{"compound": "amorphous In-Ga-Zn oxide (In:Ga:Zn = 3:1:2)", "system": "O atom (bonded to 1 In, 1 Ga and 1 Zn; 3.92 Å from the defect) at an O vacancy with one H 4.4 Å away (charge -1; as H on metal; the missing O was bonded to 3 In; the metals nearest to the vacant site are In at 1.5 Å, In at 2.2 Å, Ga at 2.5 Å, In at 2.7 Å and In at 3.5 Å)", "method": "r²SCAN", "remark": "not checked against measurements; a learned potential made the glass; it may ionize in a larger cell; metals trap two of the electrons, and in HSE06 such forms are almost never as stable as charge +1; includes a lasting rearrangement of the glass; without the cell's charged background, about 0.2 eV higher per unit of positive charge; with the core hole its sign may differ", "initial-state O 1s binding-energy shift (relative to its element's mean in the defect-free film) [eV]": 0.00, "initial-state O 1s binding-energy shift (relative to the same atom without the defect) [eV]": -0.08}
{"compound": "In-Ga-Zn oxide (amorphous, 2:1:3 metal atomic ratio)", "system": "O atom (neighbours Ga at 1.78 Å (which has 4 O), Zn at 1.88 Å (4 O), Zn at 1.97 Å (4 O)), defect-free, melt-quenched sample 7", "method": "r²SCAN", "remark": "not checked against measurements; a learned potential made the glass", "initial-state O 1s binding-energy shift (relative to its element's mean in the defect-free film) [eV]": -0.44}
{"compound": "low-density amorphous InGaZnO₄ (4.75 g/cm³)", "system": "O atom (bonded to 1 Ga and 2 Zn; 2.82 Å from the defect) at an O vacancy holding one H (charge -1; as H on metal; the missing O was bonded to 3 In; nearest metals In at 1.7 Å, In at 1.7 Å, In at 2.2 Å, Zn at 3.1 Å and Zn at 3.3 Å)", "method": "r²SCAN", "remark": "not checked against measurements; a learned potential made the glass; it may ionize in a larger cell; metals trap two of the electrons, and in HSE06 such forms are almost never as stable as charge +1; without the cell's charged background, about 0.2 eV higher per unit of positive charge; with the core hole its sign may differ", "initial-state O 1s binding-energy shift (relative to its element's mean in the defect-free film) [eV]": -0.14, "initial-state O 1s binding-energy shift (relative to the same atom without the defect) [eV]": 0.25}
{"compound": "non-crystalline In-Ga oxide of metal composition In:Ga = 1:5", "system": "O atom (bonded to 3 Ga; 3.80 Å from the defect) at an O vacancy with two H 3.9 and 4.1 Å away (charge 0; as two H on metals; the missing O was bonded to 3 Ga; the metals nearest to the vacant site are Ga at 2.1 Å, Ga at 2.1 Å, Ga at 2.8 Å, Ga at 2.9 Å and Ga at 2.9 Å)", "method": "r²SCAN", "remark": "not checked against measurements; a learned potential made the glass; includes a lasting rearrangement of the glass; with the core hole its sign may differ", "initial-state O 1s binding-energy shift (relative to its element's mean in the defect-free film) [eV]": 0.24, "initial-state O 1s binding-energy shift (relative to the same atom without the defect) [eV]": -0.38}
{"compound": "non-crystalline In-Ga oxide of metal composition In:Ga = 1:2", "system": "O atom (bonded to 1 In and 2 Ga; 3.05 Å from the defect) at an O vacancy (charge +2; the missing O was bonded to 3 In and 1 Ga; nearest metals In at 2.3 Å, In at 2.3 Å, Ga at 2.5 Å, In at 2.9 Å and Ga at 3.6 Å)", "method": "r²SCAN", "remark": "not checked against measurements; a learned potential made the glass; includes a lasting rearrangement of the glass; without the cell's charged background, about 0.2 eV higher per unit of positive charge; with the core hole its sign may differ", "initial-state O 1s binding-energy shift (relative to its element's mean in the defect-free film) [eV]": -0.03, "initial-state O 1s binding-energy shift (relative to the same atom without the defect) [eV]": 0.04}
{"compound": "amorphous In-Ga-Zn oxide (In:Ga:Zn = 1:3:6)", "system": "O atom (bonded to 2 In and 2 Zn; 3.31 Å from the defect) at an O vacancy (charge +2; the missing O was bonded to 2 Ga and 1 Zn; nearest metals Ga at 1.8 Å, Zn at 1.9 Å, Ga at 2.7 Å, In at 3.1 Å and Zn at 3.1 Å)", "method": "r²SCAN", "remark": "not checked against measurements; a learned potential made the glass; without the cell's charged background, about 0.2 eV higher per unit of positive charge; with the core hole its sign may differ", "initial-state O 1s binding-energy shift (relative to its element's mean in the defect-free film) [eV]": -0.50, "initial-state O 1s binding-energy shift (relative to the same atom without the defect) [eV]": -0.14}
{"compound": "amorphous Ga-Zn oxide (Ga:Zn = 2:1)", "system": "O atom (bonded to 3 Ga; 2.22 Å from the defect) at an O vacancy with one H 2.6 Å away (charge -1; as H on metal; the missing O was bonded to 3 Ga; the metals nearest to the vacant site are Ga at 1.4 Å, Ga at 1.6 Å, Ga at 2.2 Å, Ga at 3.4 Å and Zn at 3.4 Å)", "method": "r²SCAN", "remark": "not checked against measurements; a learned potential made the glass; metals trap two of the electrons; without the cell's charged background, about 0.2 eV higher per unit of positive charge; with the core hole its sign may differ", "initial-state O 1s binding-energy shift (relative to its element's mean in the defect-free film) [eV]": 0.30, "initial-state O 1s binding-energy shift (relative to the same atom without the defect) [eV]": -0.34}
{"compound": "non-crystalline In-Zn oxide of metal composition In:Zn = 1:1", "system": "O atom (bonded to 2 In and 1 Zn; 3.14 Å from the defect) at interstitial H (charge -1; as a hydroxyl; nearest metals Zn at 2.6 Å, Zn at 2.6 Å, In at 2.7 Å, In at 2.7 Å and Zn at 3.0 Å)", "method": "r²SCAN", "remark": "not checked against measurements; a learned potential made the glass; it may ionize in a larger cell; metals trap two of the electrons, and in HSE06 such forms are almost never as stable as charge +1; includes a lasting rearrangement of the glass; without the cell's charged background, about 0.2 eV higher per unit of positive charge; with the core hole its sign may differ", "initial-state O 1s binding-energy shift (relative to its element's mean in the defect-free film) [eV]": 0.10, "initial-state O 1s binding-energy shift (relative to the same atom without the defect) [eV]": -0.04}
{"compound": "In-Ga-Zn oxide (amorphous, 3:1:1 metal atomic ratio)", "system": "O atom (bonded to 2 In, 1 Ga and 1 Zn; to 2 In and 1 Ga without the defect; 3.63 Å from the defect) at interstitial H (charge -1; as a hydroxyl; nearest metals Zn at 2.4 Å, Zn at 2.7 Å, In at 2.7 Å, In at 2.9 Å and In at 2.9 Å)", "method": "r²SCAN", "remark": "not checked against measurements; a learned potential made the glass; metals trap two of the electrons, and in HSE06 such forms are almost never as stable as charge +1; includes a lasting rearrangement of the glass; without the cell's charged background, about 0.2 eV higher per unit of positive charge; with the core hole its sign may differ", "initial-state O 1s binding-energy shift (relative to its element's mean in the defect-free film) [eV]": 0.16, "initial-state O 1s binding-energy shift (relative to the same atom without the defect) [eV]": 0.33}
{"compound": "In-Ga-Zn oxide (amorphous, 5:1:6 metal atomic ratio)", "system": "O atom (bonded to 2 In and 2 Zn; 2.96 Å from the defect) at an O vacancy holding two H (charge 0; as two H on metals; the missing O was bonded to 1 In and 2 Zn; nearest metals Zn at 1.9 Å, In at 2.1 Å, Zn at 2.1 Å, Zn at 2.8 Å and Zn at 3.0 Å)", "method": "r²SCAN", "remark": "not checked against measurements; a learned potential made the glass; includes a lasting rearrangement of the glass; with the core hole its sign may differ", "initial-state O 1s binding-energy shift (relative to its element's mean in the defect-free film) [eV]": -0.12, "initial-state O 1s binding-energy shift (relative to the same atom without the defect) [eV]": 0.08}
{"compound": "non-crystalline In-Ga oxide of metal composition In:Ga = 3:1", "system": "O atom (bonded to 4 In; to 3 In without the defect; 2.50 Å from the defect) at an O vacancy holding one H (charge -1; as H on metal; the missing O was bonded to 4 In; nearest metals In at 2.0 Å, In at 2.3 Å, In at 2.3 Å, In at 2.3 Å and In at 3.6 Å)", "method": "r²SCAN", "remark": "not checked against measurements; a learned potential made the glass; it may ionize in a larger cell; metals trap two of the electrons, and in HSE06 such forms are almost never as stable as charge +1; without the cell's charged background, about 0.2 eV higher per unit of positive charge; with the core hole its sign may differ", "initial-state O 1s binding-energy shift (relative to its element's mean in the defect-free film) [eV]": -0.20, "initial-state O 1s binding-energy shift (relative to the same atom without the defect) [eV]": 0.21}
{"compound": "In-Ga-Zn oxide (amorphous, 4:2:3 metal atomic ratio)", "system": "O atom (bonded to 3 In; 2.94 Å from the defect) at an O vacancy holding one H (charge -1; as H on metal; the missing O was bonded to 2 In and 1 Ga; nearest metals In at 1.8 Å, In at 1.8 Å, Ga at 2.1 Å, In at 3.1 Å and Ga at 3.2 Å)", "method": "r²SCAN", "remark": "not checked against measurements; a learned potential made the glass; it may ionize in a larger cell; metals trap two of the electrons, and in HSE06 such forms are almost never as stable as charge +1; without the cell's charged background, about 0.2 eV higher per unit of positive charge; with the core hole its sign may differ", "initial-state O 1s binding-energy shift (relative to its element's mean in the defect-free film) [eV]": -0.32, "initial-state O 1s binding-energy shift (relative to the same atom without the defect) [eV]": 0.05}
{"compound": "non-crystalline Ga-Zn oxide of metal composition Ga:Zn = 5:1", "system": "O atom (bonded to 2 Ga and 1 Zn; 3.27 Å from the defect) at an O vacancy holding two H (charge 0; as two H on metals; the missing O was bonded to 3 Ga; nearest metals Ga at 1.7 Å, Ga at 1.9 Å, Ga at 2.1 Å, Zn at 2.9 Å and Ga at 3.0 Å)", "method": "r²SCAN", "remark": "not checked against measurements; a learned potential made the glass; with the core hole its sign may differ", "initial-state O 1s binding-energy shift (relative to its element's mean in the defect-free film) [eV]": 0.34, "initial-state O 1s binding-energy shift (relative to the same atom without the defect) [eV]": -0.11}
{"compound": "non-crystalline In-Ga oxide of metal composition In:Ga = 2:1", "system": "O atom (bonded to 4 In; 3.98 Å from the defect) at interstitial H (charge +1; as a hydroxyl; nearest metals In at 2.3 Å, In at 2.5 Å, In at 2.8 Å, In at 2.8 Å and In at 2.8 Å)", "method": "r²SCAN", "remark": "not checked against measurements; a learned potential made the glass; without the cell's charged background, about 0.2 eV higher per unit of positive charge; with the core hole its sign may differ", "initial-state O 1s binding-energy shift (relative to its element's mean in the defect-free film) [eV]": -0.05, "initial-state O 1s binding-energy shift (relative to the same atom without the defect) [eV]": -0.02}
{"compound": "amorphous In-Ga-Zn oxide (In:Ga:Zn = 2:3:1)", "system": "O atom (bonded to 2 In and 2 Ga; 2.60 Å from the defect) at an O vacancy holding two H (charge 0; as two H on metals; the missing O was bonded to 1 In and 2 Ga; nearest metals Ga at 1.8 Å, In at 2.2 Å, Ga at 2.4 Å, Ga at 3.4 Å and Ga at 3.8 Å)", "method": "r²SCAN", "remark": "not checked against measurements; a learned potential made the glass; with the core hole its sign may differ", "initial-state O 1s binding-energy shift (relative to its element's mean in the defect-free film) [eV]": 0.10, "initial-state O 1s binding-energy shift (relative to the same atom without the defect) [eV]": -0.35}
{"compound": "amorphous In-Ga-Zn oxide (In:Ga:Zn = 1:3:2)", "system": "O atom (bonded to 1 In, 1 Ga and 2 Zn; 3.02 Å from the defect) at interstitial H (charge -1; as a hydroxyl; nearest metals Ga at 2.4 Å, Ga at 2.7 Å, Ga at 2.7 Å, In at 2.7 Å and In at 2.8 Å)", "method": "r²SCAN", "remark": "not checked against measurements; a learned potential made the glass; metals trap two of the electrons, and in HSE06 such forms are almost never as stable as charge +1; without the cell's charged background, about 0.2 eV higher per unit of positive charge; with the core hole its sign may differ", "initial-state O 1s binding-energy shift (relative to its element's mean in the defect-free film) [eV]": 0.54, "initial-state O 1s binding-energy shift (relative to the same atom without the defect) [eV]": -0.06}